Simulation summary

| Formula | Case | Functional | Remark | Result |
|---|---|---|---|---|
| oxygen vacancy in amorphous In–Ga–Zn–O (In:Ga:Zn = 10:1:1) | Fermi level at the conduction band minimum, against ½O2 | DFT-HSE06 | a learned potential made the glass; not checked against measurements | σ_Ef at the most stable site, over samples, q = +2 0.21 eV; σ_Ef at the most stable site, over samples, q = 0 0.24 eV |
| O vacancy in amorphous In–Zn–O with a cation ratio In:Zn of 5:1 | Fermi level at the conduction band minimum, against ½O2 | HSE06 (relaxed in HSE06) | a learned potential made the glass; not checked against measurements | σ_Ef at the most stable site, over samples, q = +2 0.15 eV; σ_Ef at the most stable site, over samples, q = 0 0.28 eV |
| oxygen vacancy in amorphous In–Ga–Zn–O (In:Ga:Zn = 1:3:6) | Fermi level at the conduction band minimum, against ½O2 | DFT-r2SCAN | a learned potential made the glass; not checked against measurements | σ_Ef at the most stable site, over samples, q = +2 0.25 eV; σ_Ef at the most stable site, over samples, q = 0 0.13 eV |
| H interstitial in amorphous In-Ga-Zn-O (In:Ga:Zn = 2:3:1) | Fermi level at the conduction band minimum, against ½H2 | DD-PBE0 | a learned potential made the glass; not checked against measurements | σ_Ef at the most stable site, over samples, q = +1 0.18 eV; between-sample standard deviation of the formation energy at the energetically most favorable site for charge -1, with the -1 state restricted to the hydride 0.20 eV |
| O vacancy in amorphous Ga–Zn–O with a cation ratio Ga:Zn of 1:2 | Fermi level at the conduction band minimum, against ½O2 | DFT-r2SCAN | a learned potential made the glass; not checked against measurements | σ_Ef at the most stable site, over samples, q = +2 0.26 eV; σ_Ef at the most stable site, over samples, q = 0 0.11 eV |
| oxygen vacancy in amorphous In–Ga–Zn–O (In:Ga:Zn = 3:2:1) | Fermi level at the conduction band minimum, against ½O2 | HSE06 (relaxed in HSE06) | a learned potential made the glass; not checked against measurements | σ_Ef at the most stable site, over samples, q = +2 0.21 eV; σ_Ef at the most stable site, over samples, q = 0 0.36 eV |
| interstitial H in amorphous InGaZnO4 (cooled at 270 K/ps) | Fermi level at the conduction band minimum, against ½H2 | HISS | a learned potential made the glass; not checked against measurements | σ_Ef at the most stable site, over samples, q = +1 0.20 eV; between-sample standard deviation of the formation energy at the energetically most favorable site for charge -1, with the -1 state restricted to the hydride 0.25 eV |
| O vacancy in amorphous Ga–Zn–O with a cation ratio Ga:Zn of 1:5 | Fermi level at the conduction band minimum, against ½O2 | DFT-HSE06 | a learned potential made the glass; not checked against measurements | σ_Ef at the most stable site, over samples, q = +2 0.24 eV; σ_Ef at the most stable site, over samples, q = 0 0.20 eV |
| interstitial H in amorphous In-Zn oxide (In:Zn = 2:1) | Fermi level at the conduction band minimum, against ½H2 | HSE06 (relaxed in HSE06) | a learned potential made the glass; not checked against measurements | σ_Ef at the most stable site, over samples, q = +1 0.20 eV; between-sample standard deviation of the formation energy at the energetically most favorable site for charge -1, with the -1 state restricted to the hydride 0.21 eV |
| a-In-Ga-O (In:Ga = 3:1) containing an H_i defect | Fermi level at the conduction band minimum, against ½H2 | DFT-HSE06 | a learned potential made the glass; not checked against measurements | σ_Ef at the most stable site, over samples, q = +1 0.17 eV; between-sample standard deviation of the formation energy at the energetically most favorable site for charge -1, with the -1 state restricted to the hydride 0.17 eV |
| a-Ga-Zn-O (Ga:Zn = 5:1) containing an H_i defect | Fermi level at the conduction band minimum, against ½H2 | DFT-r2SCAN | a learned potential made the glass; not checked against measurements | σ_Ef at the most stable site, over samples, q = +1 0.25 eV; between-sample standard deviation of the formation energy at the energetically most favorable site for charge -1, with the -1 state restricted to the hydride 0.17 eV |
| oxygen vacancy in amorphous In–Ga–Zn–O (In:Ga:Zn = 1:4:1) | Fermi level at the conduction band minimum, against ½O2 | HSE06 (relaxed in HSE06) | a learned potential made the glass; not checked against measurements | σ_Ef at the most stable site, over samples, q = +2 0.34 eV; σ_Ef at the most stable site, over samples, q = 0 0.27 eV |